Calculated properties

Q: What does r²SCAN-L give for a nanosheet of WSnS2Se2 [Cm, #8] (2-layer)?
A: The DOS within ~0.2 eV of EF is 0.322 states/eV per atom.

Q: What does DFT-r2SCAN give for the (100) surface of LaZnAl [C2/m] (7.6 Å film)?
A: The DOS within ~0.2 eV of EF is 0.750 states/eV per atom.

Task: estimate the r²SCAN+D3(BJ)-ATM result for ZrCuAl [P-62m, #189].
Answer: DOS within ~0.2 eV of EF 0.368 states/eV per atom

Q: What does MGGAC give for Nb2CrMn (110) [Fm-3m, #225] (d_slab = 6.5 Å)?
A: The DOS within ~0.2 eV of EF is 0.741 states/eV per atom, the spin polarization ratio near the Fermi energy is -36.57 % and the largest local magnetic moment (spin contribution) is 3.191 μ_B.